Simulation summary

* ZrRu2Si2 (space group I4/mmm, no. 139), (001)-oriented surface: r2SCAN (remark: on (001), next to Si and Zr) dissociative adsorption barrier of gas-phase H2 (r2SCAN) 0.07 eV, E_a(H2* dissociation, r2SCAN) 0.35 eV, r2SCAN transition-state energy for H2 dissociation 0.07 eV, E_FS(H2 dissociation, adjacent fragments, r²SCAN) -0.16 eV